Computed values

When mobile electrons in alpha-gallium telluride is calculated with r²SCAN + spin-orbit coupling, the peak relaxation-time-normalized power factor at 600 K with S at least 100 μV K⁻¹ in absolute value is 33 ×10¹⁰ W/(m K² s).
When mobile electrons in monoclinic copper germanium sulfide is calculated with HSE06 + spin-orbit coupling, the maximum PF/τ at 300 K is 7.2 ×10¹⁰ W/(m K² s), the maximum PF/τ at 600 K is 19 ×10¹⁰ W/(m K² s) and the maximum PF/τ at 900 K is 29 ×10¹⁰ W/(m K² s).